Calculated properties

[HSE] diffusion of the O vacancy along the Σ5 (210)[001] symmetric tilt grain boundary in rock-salt MgO, charge 0 (remark: not checked against measurements; not relaxed in its magnetic state): E_segr vs the same defect in bulk MgO (<0 = bound) = -0.56 eV